DFT results

## MgLaZn2In (I-4m2)
HSE06 results
theoretical band-gap energy: 0.00 eV

## trigonal AlSF (P3m1, #156)
rVV10 results
m_e*: 0.32 m₀

## NbV2C2 (R-3m), neutral C vacancy, 35-atom cell
PBEsol+DMFT results
maximum long-time d-shell magnetic moment in the paramagnetic phase: 0.231 μ_B
maximum short-time (τ = 0) d-shell moment: 1.817 μ_B

## monoclinic In5Pt (P21/m, #11), (100)-oriented surface, film 12.5 angstroms in thickness
PBEsol results
surface energy: 0.65 J m⁻²

## In3Al2PAs4 (Imm2), Si substituting for As (site 4 of 4), 1 in 20
r2SCAN+D3(BJ) results
theoretical max. energy gap near E_F: 1.020 eV
theoretical energy gap between occupied and unoccupied states: 0.000 eV

## orthorhombic Ni4Hf3Ge2Si2 (Immm, #71)
PBEsol results
bulk modulus B_0: 183 GPa

## rhombohedral CrTi3C4 (R-3m, #166), neutral Ti-site vacancy (site 2 of 2), simulation box of 32 atoms
HSE06 results
near-Fermi-level density of states (DOS, window half-width ≈ 0.4 eV): 0.220 states/eV per atom
spin polarization near the Fermi level: 18.74 %
net spin magnetic moment per cell: 5.772 μ_B
maximum local spin moment: 2.127 μ_B

## WAs2 (Cmc21), (010) surface, 11.7 Å film
vdW-DF2 results
remark: doubtful: it includes the strain energy of another functional's geometry
surface energy: 0.57 J m⁻²

## monoclinic CrWV3 (C2/m, #12), (110)-oriented surface, film 8.7 angstroms in thickness
HISS results
theoretical band-gap energy: 0.00 eV

## monoclinic PdCo9B4P2 (C2/m, #12), far configuration
WC results
near-Fermi-level density of states (DOS, window half-width ≈ 0.4 eV): 0.961 states/eV per atom
spin polarization near the Fermi level: -20.01 %
net spin magnetic moment per cell: 6.213 μ_B
maximum local spin moment: 0.452 μ_B

## orthorhombic Al2PAs (Pca21, #29), (100)-oriented surface, film 3.4 angstroms in thickness
HSE06 results
nearest-neighbor distance averaged over all atoms: 2.330 Å
film thickness (nucleus to nucleus): 2.308 Å
closest atom–atom distance: 2.293 Å

## BaSrMnO4 (I4mm), La substituting for Sr, 1 in 4
r2SCAN results
net spin magnetic moment per cell: 1 μ_B
maximum local spin moment: 3.034 μ_B

## Mo5Se8Te2, freestanding sheet
r2SCAN+rVV10 results
electron affinity χ: 4.01 eV

## monoclinic Ni11HfP (C2/m, #12), neutral Ni-site vacancy (next to 10 Ni), simulation box of 26 atoms
r2SCAN results
mean outward NN displacement Δr around the defect: -0.073 Å
maximum displacement of a host atom from its unrelaxed position: 0.161 Å

## Hf4Zr2FeAs2 (Amm2)
vdW-DF-cx results
enthalpy of formation: -0.68 eV atom⁻¹

## tetragonal CoRuSc4 (I422, #97)
MACE-MPA-0 (machine-learned potential) results
bulk modulus B_0: 78 GPa